First-principles data

V7NbTe8 in P-3m1, no. 164
functional: r2SCAN+rVV10
mean atomic volume: 22.7 Å3/atom

ordered Ga0.5Al0.5N in P3m1, no. 156
functional: r²SCAN
mean atomic volume: 10.9 Å3/atom

SnTaRh2 in I4/mmm, no. 139
functional: r²SCAN
mean atomic volume: 16.1 Å3/atom

AlCO4 in P-1, no. 2
functional: r2SCAN+rVV10
mean atomic volume: 12.1 Å3/atom

CuPtFeCrW4 in Pbcm, no. 57
functional: r²SCAN
mean atomic volume: 14.7 Å3/atom

InZn2Au in Pmmn, no. 59
functional: r2SCAN+rVV10
mean atomic volume: 17.7 Å3/atom

CaLa3Mg5 in P-6m2
functional: r²SCAN
mean atomic volume: 30.4 Å3/atom

ZnSr2GeS5 in P2_1/c, no. 14
functional: r²SCAN
mean atomic volume: 23.6 Å3/atom